Q: What does BLYP give for orthorhombic gadolinium orthoferrite (remark: the highest polar mode's)?
A: The TO phonon frequency at Γ is 485 cm⁻¹.

Q: What does r²SCAN+rVV10 give for rock-salt rubidium fluoride?
A: The TO phonon frequency at Γ is 168 cm⁻¹.
Experiment gives RbF (Fm-3m) a zone-centre TO phonon of 154 cm⁻¹ (table mostly at 300 K).

Q: What does r²SCANh give for alpha-molybdenum trioxide (remark: the highest polar mode's)?
A: The TO phonon frequency at Γ is 1083 cm⁻¹.

Q: What does PBE+D3 give for Ba2CuO6Te (C2/m) (remark: the highest polar mode's)?
A: The TO phonon frequency at Γ is 641 cm⁻¹.

Q: What does MS2 give for B1 rubidium chloride?
A: The TO phonon frequency at Γ is 112 cm⁻¹.
Measurements on it find a zone-centre TO phonon of 116 cm⁻¹ (infrared reflectivity oscillator fit).

Task: estimate the LDA result for K2NiF4-type strontium orthotitanate (remark: the highest polar mode's).
Answer: TO phonon frequency at Γ 574 cm⁻¹

Task: estimate the PBE result for kyawthuite (bismuth antimonate) (C2/c) (remark: the highest polar mode's).
Answer: TO phonon frequency at Γ 648 cm⁻¹

Q: What does r²SCAN+D4 give for zinc-blende ZnSe?
A: The TO phonon frequency at Γ is 208 cm⁻¹.
In the lab, it shows a zone-centre TO phonon of 206 cm⁻¹ (cubic).

Task: estimate the LAK result for B1 lanthanum monosulfide.
Answer: TO phonon frequency at Γ 242 cm⁻¹

Task: estimate the HSE06 result for zircon-type scandium phosphate (remark: the highest polar mode's).
Answer: TO phonon frequency at Γ 1091 cm⁻¹

Task: estimate the rVV10 result for rock-salt lithium fluoride.
Answer: TO phonon frequency at Γ 296 cm⁻¹
When LiF (Fm-3m) is measured, the zone-centre TO phonon is 307 cm⁻¹ (cubic).

Q: What does HSE06 give for zircon-type erbium phosphate (remark: the highest polar mode's)?
A: The TO phonon frequency at Γ is 1079 cm⁻¹.